According to LAK, a sheet of SnGeSe2S2 has an electron affinity of 5.4 eV.
According to WC, the (110) surface of zinc-blende GaP (space group F-43m) (9.7 Å film) has an electron affinity of 4.3 eV. In experiments on it, the electron affinity is 3.45 eV (single crystal, (110) face, cleaved surface, approximate preliminary value, photoemission).
At the PBE+D3(BJ) level, a two-dimensional crystal of ordered Sn0.25Ge0.75C shows an electron affinity of 2.8 eV.
According to HSE06, a two-dimensional crystal of ordered W0.5Mo0.5S2 has an electron affinity of 3.8 eV.
At the WC level, the wurtzite zinc selenide(10-10) surface (space group P63mc, #186) (6.9 Å thick film) shows an electron affinity of 3.8 eV. When ZnSe (F-43m) is measured, the electron affinity is 4.09 eV (300 K).
At the PBEsol level, the (001) surface of tetragonal lanthanum niobate (LaNbO4) (space group I41/a, #88) (11.5 Å thick film) shows an electron affinity of 3.0 eV.
At the PBE level, the half-Heusler hafnium nickel tin(110) surface (4.3 Å thick film) shows an electron affinity of 3.8 eV.
According to PBEsol, the (001) surface of NaAsF6 (space group Fm-3m) (4.0 Å film) has an electron affinity of 4.0 eV.